Calculated properties

[r2SCAN meta-GGA] P substituting for Ir at the metastable form of the coincidence interface of IrAl(110) with O-terminated α-quartz SiO2(0001), substituting for Ir 0.2 Å from the interface plane, one solute atom per 1.27 nm², matched at 10:6 surface cells, rotated by 0°, SiO2 strained by 1.4% and -0.6% (remark: not checked against measurements; an idealized interface, with no sites tried inside the SiO2; the partner has distorted; the clean interface may be only metastable; the host has moments that may be an artifact; the solute relaxes over 1 Å off that site): segregation energy from a substitutional site in bulk IrAl (negative if bound) = -4.13 eV
[r2SCAN-D4/SMD//B3LYP-D4 with no outer waters] binding of the C2H2N3⁻ anion to [Zn(H2O)6]²⁺ yielding [Zn(C2H2N3)(H2O)5]⁺ + H2O in water, ligand, in any protonation state: 1,2,3-triazole (remark: the same calculation in ωB97M-V/SMD missed its lab check; the method's mean absolute error on like measurements is 8.8 log units): log10 of the binding constant at 25 °C = 9.4
[DFT (PBEsol)] Ta (Im-3m), substitutional Rh (remark: this method missed its lab check): relaxation volume = -5.0 Å³, slope of the formation energy with tensile biaxial strain in the (110) plane = 62 meV/%, slope of the formation energy with tensile strain under uniaxial stress along [100] = 17 meV/%
[r2SCAN+rVV10] Pt cluster of 6 atoms on the Si(111) surface, each top Si site bearing a single CH3, most favorable stacked or standing-up configuration: shortest Pt-Pt distance within the cluster = 2.48 Å, shortest distance to a surface H atom = 1.77 Å, net Bader charge on the cluster = -0.19 e, net Hirshfeld spin moment on the cluster = 1.9 μB, adhesion energy against the free cluster frozen in this shape (positive if bound) = 2.27 eV
[rev-vdW-DF2] F_Si in TiSi2(111) (C54 phase, Si termination, depth 4.4 Å), indices refer to a cell with a < b < c (remark: the clean surface is partly reconstructed): height of F above the clean surface's top atoms = -4.62 Å, displacement of F from the lattice site = 0.67 Å, distance from F to the nearest Ti = 2.08 Å, Bader charge of F = -0.80 e, largest displacement of a host atom = 0.20 Å
[r2SCAN meta-GGA] Si0.5Ge0.5(100)-(2×1), with one H on each dimer atom, recoil ejection of GeH from the surface, kick 25° from the outward normal at a random open azimuth to the group GeH as a whole, which has 2 Ge-Ge and 1 Ge-Si bonds to the surface and whose Ge lies 1.45 Å below the highest atom, 1.22 nm² cell at 0 K (remark: not checked against measurements): frozen-atom removal energy (to take neutral GeH far away with every atom frozen) = 6.03 eV
[transition-state theory on HSE06-D3(BJ)//r2SCAN+rVV10] methylated amorphous SiO2 as a model for SiOCH, with 2.8 Si–CH3 nm⁻² and 1.4 OH nm⁻², tricarbonyl(2,3-dimethylbutadiene)ruthenium adsorbed on a full inhibitor layer of (dimethylamino)trimethylsilane (bound by SiMe3(NMe2) + H* → SiC3H9* + C2H7N; 0.7 per nm²), 1.45 nm² supercell, gas pressure 10 Pa (remark: not checked against measurements; one patch of a glass that a learned potential made; the slab may have a lower form; with estimated vibrations): log10 of the equilibrium fractional coverage by the intact molecule, ignoring reactions (250 °C) = -9.1
[r2SCAN meta-GGA] non-crystalline In-Ga oxide of metal composition In:Ga = 2:1, O atom (bonded to 1 In and 2 Ga at 1.83 to 2.13 Å), sample 1, generated by quenching, no defect introduced (remark: such values missed their lab check; a learned potential made the glass): quadrupole coupling C_Q of ¹⁷O = 5.81 MHz, field-gradient asymmetry η = 0.02
[r2SCAN meta-GGA] reduced-density amorphous InGaZnO4 (ρ = 4.75 g cm⁻³), O atom (bonded to 2 In and 1 Zn; to 3 In and 1 Zn without the defect; 3.81 Å from the defect) at interstitial H (charge +1; as a hydroxyl; nearest metals In at 2.5 Å, In at 2.6 Å, In at 2.7 Å, Zn at 2.9 Å and Ga at 3.2 Å) (remark: such values missed their lab check; a learned potential made the glass): quadrupole coupling C_Q of ¹⁷O = 4.31 MHz, field-gradient asymmetry η = 0.58
[r2SCAN-D4//ωB97X-D3(BJ)] gas-phase oxidative addition IrCp(CO) + HI → IrHCpI(CO) (remark: the same calculation in ωB97M-V missed its lab check on transition metals' reaction enthalpies; strong spin-orbit coupling is left out): reaction enthalpy at 298 K = -276.9 kJ/mol
[scalar-relativistic PBE0] neutral O atom interacting with a neutral Ar atom in vacuum, lowest-lying state found, measured from the free-atom dissociation limit (remark: not checked against measurements): interaction energy (0.1 Å apart) = 10677.1 eV, interaction energy (0.125 Å apart) = 7501.1 eV, interaction energy (0.15 Å apart) = 5543.0 eV, interaction energy (0.2 Å apart) = 3292.6 eV, interaction energy (0.25 Å apart) = 2080.4 eV, interaction energy (0.3 Å apart) = 1379.1 eV
[PBEsol on rescaled r2SCAN geometries] NiAl (Pm-3m), C interstitial, energetically most favorable site, C supplied by CH4 precursor, H2 given off (remark: not checked against measurements): solution energy (without zero-point energy) = 4.31 eV, solution energy (with zero-point energy from r2SCAN) = 3.77 eV
[r2SCAN meta-GGA] Si on an Al site at the Σ3 (112)[1-10] symmetric tilt grain boundary of L1_2-ordered Al3Sc, 1.64 nm² per solute atom (remark: not checked against measurements; the host has moments that may be an artifact; the cut leaves faces that lie above the crystal's plain ones): Rice-Wang change in the work of separation per solute atom (negative if embrittling) (solute at its most stable site on either fracture surface) = -0.27 eV, change in the work of separation per area (solute at its most stable site on either fracture surface) = -0.03 J/m², free-surface segregation energy from a substitutional site in bulk Al3Sc (negative if bound) (solute at its most stable site on either fracture surface) = -0.93 eV
[DFT (PBEsol)] hydroxylated monoclinic HfO2(-111), with 2.3 terminal OH and 2.3 bridging OH per nm², band of the O-H stretch of hydrogen-bonded OH bonded to two Hf (the lower in wavenumber of 2 such; one mode per cell) at the reacting site after the step O-H* + WF6 → O-WF5* + HF, 1.3 nm² cell (remark: not checked against measurements; the product may have lower forms): infrared intensity (per cell, field normal to the surface) = 30 km/mol
[r2SCAN+rVV10] Al0.67Sc0.33N (wurtzite), Mg content 4.17% and Hf content 4.17% of cation sites, stress-free, Al28Sc16Hf2Mg2N48 SQS supercell, one configuration: mean Born effective charge of Al (perpendicular to c) = 2.66 e, mean Born effective charge of Al (along c) = 2.77 e, mean Born effective charge of Sc (perpendicular to c) = 2.99 e, mean Born effective charge of Sc (along c) = 3.25 e, mean Born effective charge of Hf (perpendicular to c) = 3.59 e, mean Born effective charge of Hf (along c) = 4.33 e
[B2GP-PLYP-D3(BJ)//ωB97X-D3(BJ)] gaseous ZrFCl3, name: trichlorofluorozirconium (remark: not checked against measurements): adiabatic ionization energy = 11.36 eV, vertical electron affinity = 0.60 eV, adiabatic electron affinity = 1.33 eV, anion vertical detachment energy = 2.13 eV